Calculated properties

## a-InZnO (In:Zn = 1:1), O atom (bonded to 2 In and 1 Zn at 1.91 to 2.05 Å), pristine, quenched model 1
LAK on r2SCAN geometries results
remark: such values missed their lab check; a learned potential made the glass
nuclear quadrupole coupling constant C_Q of ¹⁷O: 4.75 MHz

## amorphous In-Ga-Zn oxide (In:Ga:Zn = 1:1:2), O atom (bonded to 1 In, 1 Ga and 2 Zn; to 1 In, 1 Ga and 1 Zn without the defect; 3.55 Å from the defect) at interstitial H (charge -1; as H on metal; nearest metals Zn at 1.7 Å, Ga at 1.7 Å, Zn at 2.9 Å, Zn at 3.0 Å and In at 3.3 Å)
HSE06 on r2SCAN geometries results
remark: such values missed their lab check; a learned potential made the glass; usually not the lowest form at this charge; includes a lasting rearrangement of the glass
nuclear quadrupole coupling constant C_Q of ¹⁷O: 2.67 MHz